Computed values

| Crystal | Symmetry | Theory | Remark | Result |
|---|---|---|---|---|
| NaCl(110)/Cu$_{2}$GeSe$_{3}$(010) interface | - | r2SCAN+rVV10 | - | work of separation 0.512 J/m²; shortest distance across 2.52 Å; interface dipole -1.23 eV |
| junction between ZnO and Mg$_{x}$Zn$_{1-x}$O (x = 0.125) grown on ZnO(10$\bar{1}$0) | - | HSE06 with spin–orbit coupling | this method failed a lab check: barrier for holes | hole barrier from the first layer into the second 0.105 eV |
| GaIr<sub>4</sub>Pr | Pmma | r2SCAN | - | density 15.45 g/cm³; energy above competing phases -10 meV/atom; states at Fermi level 0.65 per eV per atom |
| P63/mmc Hf(0001) on Pn-3m SiC2N4(111) | - | r2SCAN+rVV10 with HSE06 band edges | this method failed a lab check: a barrier's change between two metals on one substrate | electron barrier 3.13 eV; hole barrier 2.44 eV |
| tetragonal ZrO$_{2}$(100) contacted by CoPt(100) | - | r2SCAN+rVV10 with HSE06 band edges | this method failed a lab check: a barrier's change between two metals on one substrate | electron barrier 1.86 eV; hole barrier 3.83 eV |
| Pbcn W2C(010) on P63/mmc LiNbO2(0001) | - | r2SCAN+rVV10 with HSE06 band edges | this method failed a lab check: a barrier's change between two metals on one substrate | electron barrier 2.24 eV; hole barrier 0.122 eV |
| AlN(10$\bar{1}$0) on a SrAu$_{2}$O$_{4}$(100) substrate | - | r2SCAN+rVV10 with HSE06 band edges | - | valence offset (film less substrate) 0.493 eV; conduction offset (film less substrate) 3.01 eV |
| F-43m ZnTe(100) on P42/ncm AuI(001) | - | r2SCAN+rVV10 with HSE06 band edges | - | valence offset (film less substrate) 0.766 eV; conduction offset (film less substrate) 0.698 eV |